Computed values

At the r2SCAN molecular dynamics level, the recoil ejection of SiH from the surface of 2×1-reconstructed Si0.5Ge0.5(100) with one H on each dimer atom, modified by adding O at 0.8 per nm² (kick along the outward normal to the group SiH as a whole, which has 1 Si-Si, 1 Si-Ge and 1 Si-O bonds to the surface and whose Si lies 1.38 Å below the highest atom, 1.22 nm² cell at 0 K, one trajectory after a recoil of 11.85 eV) shows a potential energy gain after 6.12 fs of 1.33 eV, a potential energy gain after 12.2 fs of 3.73 eV, a potential energy gain after 20.71 fs of 5.79 eV, a potential energy gain after 29.8 fs of 6.57 eV, a potential energy gain after 42.01 fs of 7.40 eV and a potential energy gain after 57.04 fs of 8.25 eV. According to r2SCAN molecular dynamics, the recoil ejection of H2O from the surface of hydroxylated monoclinic HfO2(001), with 7.6 bridging OH per nm², then modified (added HCl: 5.7 per nm²) (single 1.915 eV recoil event, entire H2O fragment knocked perpendicularly away from the surface, initially held by 1 O–Hf bond with its O atom 1.14 Å lower than the highest atom, lateral cell area 1.06 nm², 0 K) (remark: may be off, as the trajectory didn't conserve energy well) has a potential energy gain after 11.8 fs of 0.43 eV, a potential energy gain after 26.8 fs of 0.91 eV, a potential energy gain after 43.3 fs of 1.10 eV, a potential energy gain after 64.3 fs of 1.20 eV and a potential energy gain after 89.8 fs of 1.30 eV. According to r2SCAN molecular dynamics, the recoil ejection of Si from the surface of Si(100)-(2×1) in the aligned arrangement of OH and H, one of each per dimer, the OH all on the same side of the row (Si launched straight out along the surface normal, E_recoil = 14.11 eV, 4×Si-Si bonds, 3.26 Å under the highest atom, A = 1.18 nm², T = 0 K, one run) has a potential energy gain after 53.76 fs of 8.08 eV, a potential energy gain after 65.36 fs of 8.90 eV, a potential energy gain after 77.36 fs of 9.84 eV, a potential energy gain after 90.86 fs of 9.73 eV, a potential energy gain after 105.86 fs of 10.10 eV and a potential energy gain after 120.86 fs of 10.44 eV.